Simulation summary

We ran HSE06 with spin–orbit coupling on AsSeI [P21/c] and found that its intrinsic thermopower at 900 K is -468 μV/K. When Sr6P3N [R-3] is calculated with r²SCAN with spin–orbit coupling (remark: The undoped crystal's own electrons and holes change the coefficient by 10 μV/K or more up to 10¹⁸ per cm³ at 900 K, and the second set's often at heavier doping and lower temperature too. Those values hang on the gap, and on giving electrons and holes the same relaxation time. r2SCAN usually makes a gap too narrow; The holes are so heavy that they may hop rather than move in bands, which the calculation assumes), the a-axis Seebeck coefficient α$_{a}$ (undoped, T = 600 K) is -919 μV/K and the Seebeck coefficient S$_{c}$ of the undoped material at 600 K is -962 μV/K. We ran r²SCAN with spin–orbit coupling on Sr$_{2}$ZnSbP [P2$_{1}$/m] (remark: The undoped crystal's own electrons and holes change the coefficient by 10 μV/K or more up to 10¹⁸ per cm³ at 900 K, and the second set's often at heavier doping and lower temperature too. Those values hang on the gap, and on giving electrons and holes the same relaxation time. r2SCAN usually makes a gap too narrow. HSE06 gives these bands a gap of 0.97 eV) and found that its S (undoped, second-best conducting axis, 600 K) is -150 μV/K, its S (undoped, second-best conducting axis, 900 K) is -59 μV/K, its Seebeck coeff. (intrinsic, 3rd most conductive direction, 600 K) is 80 μV/K and its Seebeck coeff. (intrinsic, 3rd most conductive direction, 900 K) is 23 μV/K. When SnBS$_{3}$ [P2$_{1}$/c] is calculated with r²SCAN with spin–orbit coupling, the intrinsic thermopower at 900 K is -723 μV/K. When La$_{3}$AsS$_{6}$ [Cmc2$_{1}$] is calculated with r²SCAN with spin–orbit coupling, the a-axis Seebeck coefficient α$_{a}$ (undoped, T = 900 K) is -378 μV/K, the Seebeck coefficient S$_{b}$ of the undoped material at 900 K is -351 μV/K and the Seebeck coefficient S$_{c}$ of the undoped material at 900 K is 661 μV/K. When Ba$_{2}$ZnAsN [P2$_{1}$/m] is calculated with HSE06 with spin–orbit coupling, the intrinsic thermopower along the most conductive direction at 600 K is 796 μV/K, the S (undoped, second-best conducting axis, 600 K) is -560 μV/K and the Seebeck coeff. (intrinsic, 3rd most conductive direction, 600 K) is -456 μV/K. We ran r²SCAN with spin–orbit coupling on Zr$_{2}$TeS$_{3}$ [C2/m] (remark: The undoped crystal's own electrons and holes change the coefficient by 10 μV/K or more up to 10¹⁹ per cm³ at 300 K, up to 10²⁰ at 600 K and up to 10²⁰ at 900 K, and the second set's often at heavier doping and lower temperature too. Those values hang on the gap, and on giving electrons and holes the same relaxation time. r2SCAN usually makes a gap too narrow. HSE06 gives these bands a gap of 0.39 eV) and found that its S (undoped, second-best conducting axis, 300 K) is -1 μV/K. We ran HSE06 with spin–orbit coupling on KYTe2 [R-3m] and found that its intrinsic thermopower at 900 K is -41 μV/K. We ran HSE06 with spin–orbit coupling on SrAgTeF [P4/nmm] and found that its intrinsic thermopower at 900 K is -502 μV/K. When Bi$_{4}$GeTe$_{6}$S [P$\bar{3}$m1] is calculated with HSE06 with spin–orbit coupling, the a-axis Seebeck coefficient α$_{a}$ (undoped, T = 300 K) is -44 μV/K, the a-axis Seebeck coefficient α$_{a}$ (undoped, T = 900 K) is -52 μV/K, the Seebeck coefficient S$_{c}$ of the undoped material at room temperature is -64 μV/K, the Seebeck coefficient S$_{c}$ of the undoped material at 600 K is 222 μV/K and the Seebeck coefficient S$_{c}$ of the undoped material at 900 K is 216 μV/K. When IrSF [P3m1] is calculated with HSE06 with spin–orbit coupling, the intrinsic thermopower at 900 K is 38 μV/K. We ran HSE06 with spin–orbit coupling on Ba3SiO [Imma] and found that its a-axis Seebeck coefficient α$_{a}$ (undoped, T = 300 K) is -46 μV/K, its a-axis Seebeck coefficient α$_{a}$ (undoped, T = 600 K) is -50 μV/K, its a-axis Seebeck coefficient α$_{a}$ (undoped, T = 900 K) is -60 μV/K, its Seebeck coefficient S$_{b}$ of the undoped material at room temperature is -465 μV/K, its Seebeck coefficient S$_{b}$ of the undoped material at 600 K is -162 μV/K and its Seebeck coefficient S$_{b}$ of the undoped material at 900 K is -62 μV/K. We ran r²SCAN with spin–orbit coupling on skippenite (Bi$_{2}$TeSe$_{2}$) (remark: The undoped crystal's own electrons and holes change the coefficient by 10 μV/K or more up to 10¹⁹ per cm³ at 300 K, up to 10²⁰ at 600 K and up to 10²⁰ at 900 K, and the second set's often at heavier doping and lower temperature too. Those values, of which some even have their sign reversed, hang on the gap, and on giving electrons and holes the same relaxation time. r2SCAN usually makes a gap too narrow. HSE06 gives these bands a gap of 0.19 eV) and found that its intrinsic thermopower at 900 K is -20 μV/K. When GdFeO3-type barium zirconium sulfide is calculated with r²SCAN with spin–orbit coupling (remark: The undoped crystal's own electrons and holes change the coefficient by 10 μV/K or more up to 10¹⁸ per cm³ at 900 K, and the second set's often at heavier doping and lower temperature too. Those values hang on the gap, and on giving electrons and holes the same relaxation time. r2SCAN usually makes a gap too narrow. HSE06 gives these bands a gap of 1.75 eV), the a-axis Seebeck coefficient α$_{a}$ (undoped, T = 600 K) is -782 μV/K, the Seebeck coefficient S$_{b}$ of the undoped material at 600 K is -862 μV/K and the Seebeck coefficient S$_{c}$ of the undoped material at 600 K is -765 μV/K. When GaAlTe$_{2}$ [P$\bar{6}$m2] is calculated with r²SCAN with spin–orbit coupling (remark: The undoped crystal's own electrons and holes change the coefficient by 10 μV/K or more up to 10¹⁸ per cm³ at 900 K, and the second set's often at heavier doping and lower temperature too. Those values hang on the gap, and on giving electrons and holes the same relaxation time. r2SCAN usually makes a gap too narrow. HSE06 gives these bands a gap of 1.10 eV), the intrinsic thermopower at 900 K is 6 μV/K. When Bi$_{2}$SnSe$_{4}$ [R$\bar{3}$m] is calculated with r²SCAN with spin–orbit coupling (remark: The undoped crystal's own electrons and holes change the coefficient by 10 μV/K or more up to 10¹⁹ per cm³ at 300 K, up to 10²⁰ at 600 K and up to 10²⁰ at 900 K, and the second set's often at heavier doping and lower temperature too. Those values hang on the gap, and on giving electrons and holes the same relaxation time. r2SCAN usually makes a gap too narrow. HSE06 gives these bands a gap of 0.20 eV), the intrinsic thermopower at room temperature is 9 μV/K. When Cu$_{2}$ZnSnS$_{4}$ (CZTS) [P$\bar{4}$2c] is calculated with HSE06 with spin–orbit coupling, the a-axis Seebeck coefficient α$_{a}$ (undoped, T = 600 K) is -614 μV/K and the Seebeck coefficient S$_{c}$ of the undoped material at 600 K is -590 μV/K. We ran HSE06 with spin–orbit coupling on Cd5Te4S [R3m] and found that its intrinsic thermopower at 600 K is -366 μV/K. We ran HSE06 with spin–orbit coupling on HgCdSe$_{2}$ [P3m1] and found that its a-axis Seebeck coefficient α$_{a}$ (undoped, T = 300 K) is -662 μV/K, its a-axis Seebeck coefficient α$_{a}$ (undoped, T = 600 K) is -334 μV/K, its a-axis Seebeck coefficient α$_{a}$ (undoped, T = 900 K) is -224 μV/K, its Seebeck coefficient S$_{c}$ of the undoped material at room temperature is -734 μV/K, its Seebeck coefficient S$_{c}$ of the undoped material at 600 K is -362 μV/K and its Seebeck coefficient S$_{c}$ of the undoped material at 900 K is -247 μV/K. We ran HSE06 with spin–orbit coupling on Ag2ZnIn2S5 [Cm] and found that its intrinsic thermopower along the most conductive direction at 600 K is -242 μV/K, its S (undoped, second-best conducting axis, 600 K) is -889 μV/K and its Seebeck coeff. (intrinsic, 3rd most conductive direction, 600 K) is -1084 μV/K. We ran r²SCAN with spin–orbit coupling on La$_{2}$ZrS$_{5}$ [Pnma] and found that its Seebeck coefficient S$_{b}$ of the undoped material at 600 K is 85 μV/K and its Seebeck coefficient S$_{c}$ of the undoped material at 600 K is 273 μV/K. We ran r²SCAN with spin–orbit coupling on BeP$_{2}$ (beryllium diphosphide) [P4$_{1}$2$_{1}$2] and found that its intrinsic thermopower at 900 K is -19 μV/K. When Ba3P14 [P21/c] is calculated with r²SCAN with spin–orbit coupling, the intrinsic thermopower at 900 K is -592 μV/K. We ran HSE06 with spin–orbit coupling on SnAs$_{4}$Te$_{7}$ [P$\bar{3}$m1] and found that its intrinsic thermopower at room temperature is 14 μV/K, its intrinsic thermopower at 600 K is 30 μV/K and its intrinsic thermopower at 900 K is 0 μV/K.